First-principles data

1. Sr₆Ca₂MgTe₉ in #164: r2SCAN V/N 35 Å³/atom
2. Zr₃VBeB₇ in #156: r2SCAN V/N 10 Å³/atom
3. NaCa₃Gd₄Ti₃Ta₄NbO₂₈ in #1: Meep, on r2SCAN with the gap of HSE06 wire grid polarizer contrast ratio at 193 nm 23.9 dB, TM transmittance of the wire-grid polarizer at 193 nm 30 %
4. KCr(TeO₃)₂ in #146: r2SCAN+U ΔE_f -1.6 eV per atom
5. HgGe₅Si₂SbAs in #44: r2SCAN crystallographic density D_x 5.58 g/cc, decomposition energy ΔE_d (compound minus competing phases) 90 meV/atom, atomisation energy per atom 3.40 eV per atom, total density of states (TDOS) at E_F 0.13 per eV per atom
6. TlGaGeSiO₆ in #88, (110) facet: r2SCAN surface energy σ 1.0 J/m2
7. Te₇S₂ in #5: HSE06 computed bandgap energy 1.1 eV
8. Sc₈Hf₃TaN₁₂ in #12, (101) facet: r2SCAN vacuum work function 1.9 eV
9. Mg₃CdPo₄ in #31: r2SCAN+rVV10 computed bandgap energy 1.3 eV
10. ScNb₄C₄N in #129: r2SCAN ΔE_f -0.9 eV per atom
11. LiFe₂Rh₃O₈ in #212, temperature: 300, grain: 50: Boltzmann equation in r2SCAN+U r2SCAN+U BTE mode-averaged phonon linewidth normalized by frequency at 300 K 1.15 %, κ_C/(κ_P + κ_C) at T = 300 K (r2SCAN+U phonon BTE) 1.77 %
12. γ-MnS: Boltzmann equation in r2SCAN fraction of the phonon thermal conductivity carried by interband tunneling at 300 K (r2SCAN BTE) 0.48 %, mean relative phonon linewidth at 300 K (BTE, r2SCAN) 1.90 %
13. AcN in #186, temperature: 300, mass of: N, mass: 75.0: Boltzmann equation in r2SCAN, with N's mass set to 75 coherence fraction κ_C/(κ_P + κ_C) at 300 K from r2SCAN BTE calculations with one element's mass modified 1.00 %, r2SCAN BTE 4ph share of heat-carrying phonon scattering at T = 300 K with mass substitution on one element 4.0 %, mean free path above which phonons carry half of the heat at 300 K (Boltzmann transport equation, r²SCAN, altered mass for one element) 29.0 nm, a-axis lattice thermal conductivity κ_lat at 300 K with mass substitution on one element (r2SCAN, phonon BTE) 8.99 W m-1 K-1, κ_L along b at 300 K (r2SCAN, phonon BTE, modified mass for one element) 8.99 W m-1 K-1, κ_L along c at 300 K (r2SCAN BTE, mass of one atomic species changed) 11.68 W m-1 K-1
14. Pb₃BiAuS₅ in #160: rev-vdW-DF2 V/N 28 Å³/atom
15. CaRhIr in #63: r2SCAN compression modulus 160 GPa
16. GaGePN4 in R3, (21-31) surface: r2SCAN (remark: may be polar) surface energy σ 2.3 J/m2